Simulation summary

BaSr<sub>2</sub>Sb<sub>2</sub> (space group P-3m1, no. 164) was studied in r²SCAN (remark: doubtful: two programs disagree under PBEsol), where its volume equals 43.0 Å³/atom.

SrScS<sub>2</sub>Cl (space group C2/m, no. 12) was studied in SCAN+rVV10 (remark: doubtful: it includes the strain energy of another functional's geometry), where its formation energy equals -2.31 eV/atom.

MgY2Co2 (space group Immm) (at 1.5 GPa) was studied in r²SCAN, where its lattice constant a equals 4.195 Å, its lattice constant b equals 5.613 Å, its lattice constant c equals 8.166 Å, its density equals 5.527 g/cm³, its mean distance to the nearest neighbour equals 2.584 Å and its mean distance from the Co site to its 10 nearest neighbours equals 2.856 Å.

Within PBEsol, SrCaNCl (space group R-3m, no. 166) is found to have a shear modulus (Hill average) of 35.74 GPa, a Young's modulus (Hill average) of 88.97 GPa, an energy relative to the P63mc structure of -4.39 meV/atom, a Poisson's ratio (Hill average) of 0.245 and a longitudinal speed of sound in a polycrystal of 5.407 km/s.

HgZn<sub>3</sub>TeSe<sub>3</sub> (space group Pm, no. 6) was studied in r²SCAN, where its formation energy equals -0.62 eV/atom.

Within mBEEF, NbPdGa (space group P6<sub>3</sub>/mmc, no. 194) is found to have a calculated band gap of 0.00 eV.

Within vdW-DF3-opt2, MgYCu<sub>2</sub>Ga<sub>2</sub> (space group P-3m1, no. 164) is found to have a calculated band gap of 0.00 eV.

Within r²SCAN, PtSi<sub>2</sub> (space group Cmce, no. 64) is found to have a formation energy of -0.33 eV/atom.

Within HSE06, BaMgAsH (space group P4/nmm, no. 129) is found to have a lowest optical phonon at the zone centre (negative if imaginary) of 67.95 cm⁻¹.

Within PET-OMat-S (machine-learned potential), TaNbVN<sub>3</sub> (space group P3, no. 143) is found to have a lowest optical phonon at the zone centre (negative if imaginary) of 155.7 cm⁻¹.

Within HISS, AuGaSeTe (space group Cc, no. 9) is found to have a calculated band gap of 0.89 eV.

Pt<sub>2</sub>CuAl (space group P4/mmm, no. 123) was studied in optB88-vdW, where its formation energy equals -0.73 eV/atom.

Sc<sub>3</sub>Te (space group Cmcm, no. 63) was studied in r²SCAN, where its density of states within about 0.2 eV of the Fermi level equals 1.118 states/eV per atom, its shear modulus (Hill average) equals 37.88 GPa, its Young's modulus (Hill average) equals 96.06 GPa, its Poisson's ratio (Hill average) equals 0.268, its longitudinal speed of sound in a polycrystal equals 5.110 km/s and its transverse speed of sound in a polycrystal equals 2.877 km/s.

Zr<sub>4</sub>CN<sub>3</sub> (space group Pmmm, no. 47) was studied in r²SCAN, where its volume equals 12.3 Å³/atom.

wurtzite beryllium selenide was studied in HSE06+D3(BJ) (remark: doubtful: it includes the strain energy of another functional's geometry), where its formation energy equals -0.92 eV/atom.

Ti<sub>2</sub>RuSi<sub>2</sub> (space group C2/m, no. 12) was studied in TM, where its density of states within about 0.4 eV of the Fermi level equals 0.697 states/eV per atom.

PdAuIn2 (space group Fm-3m) was studied in HISS+SOC, where its density of states within about 0.2 eV of the Fermi level equals 0.196 states/eV per atom and its mean Fermi velocity equals 14.30 10⁵ m/s.

Within PBEsol, Ca<sub>2</sub>TiO<sub>4</sub> (space group Pbam, no. 55) is found to have a volume of 11.9 Å³/atom.

Within MS0, Rb<sub>2</sub>KIrO<sub>6</sub> (space group Fm-3m, no. 225) is found to have a mean electron effective mass of 1.32 m_e.

Within PBEsol, Ca<sub>2</sub>HgF<sub>6</sub> (space group Immm, no. 71) (ε<sub>biax</sub> = -2.4% in the (001) plane) is found to have a lowest optical phonon at the zone centre (negative if imaginary) of 100.1 cm⁻¹, a mean electronic relative permittivity of 2.737 and a long-wavelength refractive index (mean over directions) of 1.654.

Within PBEsol, Hf4SbAs3Bi4 (space group I4mm) is found to have a formation energy of -0.21 eV/atom.

Within PBEsol, Co2TaSi2 (space group I4/mmm) is found to have a phonon-limited resistivity at 300 K of 13.3 μΩ cm.

HfZrZnGa (space group I-4m2) was studied in PBEsol, where its elastic Debye temperature equals 295.0 K.

cubic titanium trialuminide was studied in LAK, where its volume equals 15.6 Å³/atom.